{"formula": "Pb2SnZnTe4", "sg": "Pm, No. 6", "xc": "r²SCAN", "electron effective mass [m_0]": 0.35}